DFT results

When Ti4Al3 (P6/mmm) is calculated with r2SCAN+rVV10, the net magnetic moment μ is 0.00 μB/atom.
We ran r2SCAN on the (001) CaMgSi surface (P4/nmm) and found that its γ_surf is 0.58 J m⁻².
When YCu4Al2 (I4/mmm) is calculated with derived from the RPA on the volume (on r2SCAN's orbitals), the RPA mass density is 6.30 g/cm^3.
When Mn2FeTi3(PO4)6 (R3) is calculated with HSE06, the theoretical min. direct gap is 1.21 eV, the ρ_calc is 3.28 g/cm^3 and the formation energy with respect to competing phases is 13 meV atom⁻¹.
When CaTi2N3 (Immm) is calculated with r2SCAN, the theoretical electronic band gap is 0.00 eV.
We ran r2SCAN on Mn3Al (Immm) (no spin) and found that its E_form is 0.18 eV per atom.
We ran r2SCAN on NaCuHfSe3 (Pnma) and found that its E_form is -1.24 eV per atom.
Experiment gives FeAlO3 (orthorhombic, Pna21) a saturation moment per atom of 0.08 μB (powder, approximate, spontaneous magnetization per Fe). We ran r2SCAN+U on FeAlO3 (R-3) and found that its largest site-resolved magnetic moment is 3.95 μ_B, its μ_0M_s is 0.00 T and its energy of the lowest non-ferromagnetic order relative to the ferromagnetic state is -13 meV per magnetic atom.
We ran HSE06 on LiC3H2N7·H2O (P-1) and found that its theoretical min. direct gap is 5.75 eV.
When CoTe2O5 (Pnma) is calculated with r2SCAN+U, the ρ_calc is 5.55 g/cm^3 and the formation energy with respect to competing phases is 14 meV atom⁻¹.
We ran the RPA on the volume (on r2SCAN's orbitals) on Th3Pd2Si4 (C2/m) and found that its V0 (RPA) is 20.75 Å³/atom.
When VMoF6 (C2/m) is calculated with r2SCAN (remark: the magnetic order is undecided), the largest site-resolved magnetic moment is 1.64 μ_B and the μ_0M_s is 0.00 T.
When AgInTeSe (I2_12_12_1) is calculated with r2SCAN+rVV10, the volume per atom is 30.4 Å³/atom.
We ran r2SCAN+rVV10 on NaAgCdS2 (P3m1) and found that its shear modulus of elasticity is 16 GPa and its elastic modulus (E) is 42 GPa.
When the (0001) surface of CoNi (P-6m2) is calculated with r2SCAN, the γ_surf is 2.26 J m⁻².
We ran the RPA on formation and cohesion (on r2SCAN's orbitals) on YAlTe3 (Ama2) and found that its formation energy E_f at the RPA level is -1.11 eV per atom and its cohesive energy E_coh from ACFDT-RPA is 3.94 eV per atom.
When the (121) Zr4Ir surface (I4/m) is calculated with r2SCAN+rVV10, the work function is 4.11 eV.
When SiPo (R3m) is calculated with r2SCAN+rVV10, the volume per atom is 27.5 Å³/atom.
We ran an optimally tuned hybrid (PBE-based, with a spin-orbit correction) on Ba8Bi4O17 (Cm) and found that its theoretical Eg,dir − Eg,fund (OT hybrid functional) is 0.00 eV.
We ran r2SCAN on MnCo5 (Cmmm) and found that its ρ_calc is 8.52 g/cm^3, its formation energy with respect to competing phases is 6 meV atom⁻¹, its cohesive energy (E_coh) is 4.55 eV per atom and its Fermi-level density of states is 0.80 per eV per atom.
We ran diffusion Monte Carlo on cohesion (with LDA's fixed nodes, against r2SCAN) on Sr3AlO4F (I4/mcm) and found that its DMC correction to E_coh is -0.07 eV per atom.
We ran r2SCAN+rVV10 on TlScSe2 (R-3m) and found that its net magnetic moment μ is 0.00 μB/atom.
When PtS (P4_2/mmc) is calculated with r2SCAN, the K0 is 144 GPa.
When ScVO3 (Ibca) is calculated with HSE06, the volume per atom is 11.1 Å³/atom.